{"compound": "AlN in the NaCl (B1) structure containing 8.33% beryllium and 8.33% silicon on the metal sites", "system": "zero pressure, one Al40Be4Si4N48 SQS", "method": "PBEsol", "remark": "not checked against measurements", "a-axis length [angstrom]": 4.015}
{"compound": "flat-constrained layered hexagonal ZnO with 4.17% Se substitution on the anion sublattice", "system": "fully relaxed Zn48O46Se2 supercell", "method": "PBEsol", "remark": "not checked against measurements", "a-axis length [angstrom]": 3.426, "c-axis lattice parameter [angstrom]": 4.607}
{"compound": "wurtzite GaN with 25% Zn and 25% Ge on the cation sublattice", "system": "zero pressure, one Ga24Zn12Ge12N48 SQS", "method": "r²SCAN", "remark": "not checked against measurements", "a-axis length [angstrom]": 3.190, "c-axis lattice parameter [angstrom]": 5.196}
{"compound": "layered hexagonal (held flat) AlN with Mg on 37.5% of the cation sites and W on 12.5% of the cation sites", "system": "stress-free, one quasi-random Al24Mg18W6N48 cell", "method": "r2SCAN+rVV10", "remark": "not checked against measurements", "a-axis length [angstrom]": 3.422, "c-axis lattice parameter [angstrom]": 4.272}
{"compound": "zinc and hafnium co-doped AlN, hexagonal BN-like polymorph with planarity enforced, 8.33% and 8.33% of cation sites respectively", "system": "ε_xx = ε_yy = -2% referred to the wurtzite phase's (0001) plane, one SQS realization, Al40Zn4Hf4N48", "method": "r2SCAN+rVV10", "remark": "not checked against measurements", "a-axis length [angstrom]": 3.098, "c-axis lattice parameter [angstrom]": 4.663}
{"compound": "polar orthorhombic (Pca21) HfO2 with N on 1.56% of the anion sites and H on 1.56% of the anion sites", "system": "fully relaxed Hf32O62NH supercell", "method": "r2SCAN+rVV10", "remark": "not checked against measurements", "a-axis length [angstrom]": 5.228, "b lattice parameter [angstrom]": 5.017, "c-axis lattice parameter [angstrom]": 5.050}
{"compound": "wurtzite GaN with 4.17% Be and 4.17% Si on the cation sublattice", "system": "zero pressure, one Ga44Be2Si2N48 SQS", "method": "LDA", "remark": "not checked against measurements", "a-axis length [angstrom]": 3.129, "c-axis lattice parameter [angstrom]": 5.102}
{"compound": "perovskite BaZrO3 with 2 Er for Zr and 1 O vacancy in 8 formula units", "system": "lowest arrangement found, stress-free, space group Pmm2, pseudocubic axes a ≤ b ≤ c", "method": "PBEsol", "remark": "not checked against measurements", "unit-cell dimension a [angstrom]": 4.180, "b-axis lattice constant [angstrom]": 4.202, "c-axis lattice constant [angstrom]": 4.222, "unit-cell volume per formula unit (V/Z) [Å^3]": 74.16, "mean bridging-anion bond angle between neighbouring octahedra [deg]": 168.1}
{"compound": "layered hexagonal (held flat) GaN with Ca on 8.33% of the cation sites and Hf on 8.33% of the cation sites", "system": "clamped to the wurtzite phase's (0001) plane at 0% biaxial strain, one quasi-random Ga40Ca4Hf4N48 cell", "method": "LDA", "remark": "not checked against measurements", "a-axis length [angstrom]": 3.235, "c-axis lattice parameter [angstrom]": 4.940}
{"compound": "wurtzite ZnO with Co on 8.33% of the cation sites", "system": "stress-free, one quasi-random Zn44Co4O48 cell", "method": "HSE06", "remark": "not checked against measurements", "a-axis length [angstrom]": 3.251, "c-axis lattice parameter [angstrom]": 5.220}
{"compound": "zinc-blende-type BeO alloyed with Zn at a cation fraction of 4.17%", "system": "zero pressure, one Be46Zn2O48 SQS", "method": "r²SCAN", "remark": "not checked against measurements", "a-axis length [angstrom]": 3.830}
{"compound": "polar orthorhombic (Pca21) ZrO2 with Al on 12.5% of the cation sites and compensating vacancies on 3.12% of the O sites", "system": "(111) film at 0% biaxial strain, one quasi-random Zr28Al4O62 cell", "method": "r2SCAN+rVV10", "remark": "not checked against measurements; the polar phase is strongly distorted", "a-axis length [angstrom]": 5.248, "b lattice parameter [angstrom]": 5.002, "c-axis lattice parameter [angstrom]": 5.081}